{"formula": "ordered Mg0.5Hg0.5Se", "sg": "Pm", "xc": "HSEsol", "calculated band gap [eV]": 1.38}